compound & symmetry & case & functional & remark & ω$_{max}$(Γ) [cm^-1] \\
\hline
Hf-Rh-Ni compound HfRh$_2$Ni & P4/mmm & - & HSE & without LO-TO splitting & 236 \\
Rb-Cd-Zn-Bi compound Rb$_2$CdZnBi$_2$ & P$\bar{6}$m2 & - & BEEF-vdW & without LO-TO splitting & 138 \\
Li$_4$CuNBrCl & Imm2 & biaxially strained by +1% in the (010) plane & GGA-PBEsol & without LO-TO splitting & 743 \\
Zr4Mo4Al3Ga & Amm2 & - & GGA-PBEsol & without LO-TO splitting & 366 \\